Computed values

At the hybrid DFT (HSE06) level, a dangling bond on a Si atom bonded to three N, with F added, near the interface of Si₃N₄ on the polar orientations of Al₀.₂₅Ga₀.₇₅N (interface 2, Al₀.₂₅Ga₀.₇₅N (0001̄) (N face)/amorphous Si₃N₄, d = 1.0 Å into the Si₃N₄) (remark: one site in one model) shows an integrated spin density in charge state 0 of 0.00 μ_B, a length of the shortest bond formed by the F atom, with Si, charge state 0 of 1.605 Å and an IAO-based partial atomic charge on F at total charge 0 of -0.53 e. At the hybrid DFT (HSE06) level, a Ga vacancy near the interface of pseudomorphic In0.5Ga0.5As on InP(001) (5.2 Å into the In0.5Ga0.5As from interface 1, at a site bonded to 4 As) (remark: one site in one model; the defect moves or rebonds away from this site) shows an integrated spin density in charge state 0 of 1 μ_B, a minimum As–As distance across the vacancy (q = 0) of 2.49 Å and a largest Hirshfeld atomic magnetic moment, on Ga, in charge state 0 of 0.33 μ_B. According to hybrid DFT (HSE06), a Ge vacancy near the Al₂O₃/Ge(001) interface (site coordinated to 4 Ge in the Ge layer, 4.7 Å below its upper (001) interface with Al₂O₃ (interface 1)) (remark: one site in one model) has an integrated spin density in charge state 0 of 0.00 μ_B and a minimum Ge–Ge distance across the vacancy (q = 0) of 3.19 Å. At the hybrid DFT (HSE06) level, substitutional Hf_Si near the interface of HfO₂ with an Si(001) substrate (depth 0.4 Å in the amorphous HfO₂ from interface 2, the bottom (001) face of Si against HfO₂, site with 2 O + 2 Si neighbours) (remark: one site in one model) shows an integrated spin density in charge state +2 of 0.00 μ_B, a length of the shortest bond formed by the Hf atom, with O, charge state +2 of 1.830 Å and an IAO-based partial atomic charge on Hf at total charge +2 of 1.40 e. At the hybrid DFT (HSE06) level, interstitial-type H defect near the boundary of non-crystalline HfO₂ on non-crystalline In₂O₃ (site in a-In₂O₃ at 4.9 Å from interface no. 1, bound to 1 O in the +1 state and to 1 In in the -1 state) (remark: one site in one model) shows an integrated spin density in charge state -1 of 0.00 μ_B, a length of the shortest bond formed by the H atom, with In, charge state -1 of 1.850 Å and an IAO-based partial atomic charge on H at total charge -1 of -0.19 e. According to hybrid DFT (HSE06), Zn on Al's site near the interface of amorphous Al2O3 on amorphous InGaZnO4 (0.9 Å into the amorphous Al2O3 from interface 1, at a site bonded to 4 O) (remark: one site in one model) has an integrated spin density in charge state 0 of 1 μ_B, a length of the shortest bond formed by the Zn atom, with O, charge state 0 of 1.897 Å, an IAO-based partial atomic charge on Zn at total charge 0 of 1.56 e and a largest Hirshfeld atomic magnetic moment, on O, in charge state 0 of 0.45 μ_B. According to hybrid DFT (HSE06), an N dangling bond (backed by three Ga) with O in place of the N near the interface of Si3N4 on the polar faces of GaN (1.1 Å into the GaN from interface 2, the N face, (000-1), of GaN against Si3N4) (remark: one site in one model) has an integrated spin density in charge state +1 of 1 μ_B, a length of the shortest bond formed by the O atom, with Ga, charge state +1 of 1.869 Å, an IAO-based partial atomic charge on O at total charge +1 of -0.75 e and a largest Hirshfeld atomic magnetic moment, on N, in charge state +1 of 0.75 μ_B. According to hybrid DFT (HSE06), an O vacancy near the interface of HfO₂/SiO₂ on Si(110) (Si-coordinated site (CN = 2) in a-SiO₂, d = 1.9 Å from interface 1, upper Si(110) face in contact with SiO₂) (remark: one site in one model; the defect moves or rebonds away from this site) has an integrated spin density in charge state +2 of 0.00 μ_B and a minimum Si–Si distance across the vacancy (q = +2) of 4.47 Å. According to hybrid DFT (HSE06), vacant Ga site near the interface of pseudomorphic Al₀.₅Ga₀.₅N on GaN(0001) (depth 3.6 Å in GaN, interface 1 = Ga-polar (0001) GaN meeting Al₀.₅Ga₀.₅N, 4 N nearest neighbours) (remark: one site in one model) has an integrated spin density in charge state 0 of 3 μ_B, a minimum N–N distance across the vacancy (q = 0) of 3.44 Å and a largest Hirshfeld atomic magnetic moment, on N, in charge state 0 of 0.72 μ_B. According to hybrid DFT (HSE06), Zn_Si defect near the interface between amorphous SiO₂ and the amorphous InGaZnO₄ beneath it (5.7 Å from interface 2 in a-SiO₂, coordinated by 4 O) (remark: one site in one model) has an integrated spin density in charge state -2 of 0.00 μ_B, a length of the shortest bond formed by the Zn atom, with O, charge state -2 of 1.803 Å and an IAO-based partial atomic charge on Zn at total charge -2 of 1.52 e. According to hybrid DFT (HSE06), a silicon vacancy close to the interface between a SiO₂ overlayer and 4H-SiC(112̄0) (on the 4H-SiC side, 5.3 Å from interface 1, site with 4 C nearest neighbors) (remark: one site in one model; the defect moves or rebonds away from this site) has an integrated spin density in charge state +2 of 0.00 μ_B and a minimum C–C distance across the vacancy (q = +2) of 1.51 Å. At the hybrid DFT (HSE06) level, O interstitial near the interfaces of Hf₀.₅Zr₀.₅O₂ on SiO₂ on Si(001) (in amorphous SiO₂, 0.9 Å from interface 1 (SiO₂ on the top Si(001) surface), bonded to 2 Si for q = +1 and 2 Si for q = -2) (remark: one site in one model; its rebonding leaves an atom further out short of a bond; the defect moves or rebonds away from this site) shows an integrated spin density in charge state -1 of 1 μ_B, a length of the shortest bond formed by the O atom, with Si, charge state -1 of 1.613 Å, an IAO-based partial atomic charge on O at total charge -1 of -0.92 e and a largest Hirshfeld atomic magnetic moment, on Si, in charge state -1 of 0.42 μ_B. At the hybrid DFT (HSE06) level, interstitial hydrogen near the interface of SiO₂ on (001) Si under a biaxial tension of 1.5% (site in a-SiO₂ at 1.2 Å from interface no. 1, bound to 1 Si in the +1 state and to 1 H in the -1 state) (remark: one site in one model; its rebonding leaves an atom further out short of a bond; the H stays a proton, with its electrons on the stack's own atoms) shows an integrated spin density in charge state 0 of 1 μ_B, a length of the shortest bond formed by the H atom, with O, charge state 0 of 0.962 Å, an IAO-based partial atomic charge on H at total charge 0 of 0.40 e and a largest Hirshfeld atomic magnetic moment, on Si, in charge state 0 of 0.50 μ_B. At the hybrid DFT (HSE06) level, an O vacancy near the interface of amorphous SiO2 on β-Ga2O3(-201) (6.1 Å into the β-Ga2O3 from interface 1, at a site bonded to 4 Ga) (remark: one site in one model) shows an integrated spin density in charge state +2 of 0.00 μ_B and a minimum Ga–Ga distance across the vacancy (q = +2) of 3.36 Å. At the hybrid DFT (HSE06) level, interstitial-type C defect near the boundary of non-crystalline HfO₂ on non-crystalline In₃GaZn₂O₈ (0.9 Å into the amorphous In3GaZn2O8 from interface 2, bonded to 3 O at charge +4, bonded to 1 In + 2 O at charge +2) (remark: one site in one model; its depth differs with its charge) shows an integrated spin density in charge state +4 of 0.00 μ_B, a length of the shortest bond formed by the C atom, with O, charge state +4 of 1.247 Å and an IAO-based partial atomic charge on C at total charge +4 of 0.75 e. At the hybrid DFT (HSE06) level, V_O with 2 added H near the m-HfO₂(001)/a-SiO₂ interface (d = 0.2 Å from interface 1 into m-HfO₂) (remark: one site in one model; the passivant doesn't stay bonded at the defect; the defect moves or rebonds away from this site) shows an integrated spin density in charge state +4 of 0.00 μ_B.